Calculated properties

PBEsol predicts that the (101) surface of tetragonal BaFe2As2 (I4/mmm) (7.5 Å film) has a calculated band gap E$_{g}$ of 0.00 eV. Experimentally, bulk BaFe2As2 (phase not stated) has a band gap of 0 eV (a metal, no gap). PBEsol gives rhombohedral ordered InP$_{0.6}$As$_{0.4}$ (R$\bar{3}$m, no. 166) a min. optical phonon freq. at Γ (imag. as negative) of 51.20 1/cm. r²SCAN+rVV10 gives a neutral Hf-on-In antisite defect in hexagonal MgHf$_{4}$InN$_{2}$ (P$\bar{6}$m2, no. 187) (32-atom supercell) a DOS near E$_{F}$ (about ±0.4 eV) of 0.469 states/eV per atom. PBEsol gives BaNiCu2 (R3m) (remark: without LO-TO splitting) a highest optical phonon frequency at Γ of 247 1/cm. r2SCAN gives a neutral Cu-on-Sr antisite in Sr2CuB2O6 (P21/c) (44-atom cell, from the pure elements) a ΔE$_{f}$ of 7.06 eV. r²SCAN+D3(BJ)-ATM+SOC gives monoclinic SnPtS$_{2}$Se$_{2}$ (Cm, no. 8) a calculated minimum direct energy gap of 1.319 eV. r2SCAN gives a (1 0 0)-oriented surface of orthorhombic MgHg$_{2}$Zn$_{2}$Te$_{5}$ (Imm2, no. 44) (4.4 Å slab) a surface energy σ of 0.21 J m⁻². PBEsol gives Ti substituting for Sc (8-fold site) in Sc4Pt3Ag (R-3m) (1 in 16) a substitution energy E$_{sub}$ of 0.84 eV.